Calculated properties

| Compound | Symmetry | Functional | Remark | Energy of mixing ΔE_mix (reference states: GaAlSb2 and GaAlAs2, both in space group P-4m2) [meV atom⁻¹] |
|---|---|---|---|---|
| AlAsGaSb | I212121 | LDA | doubtful: it includes the strain energy of another functional's geometry | 14.72 |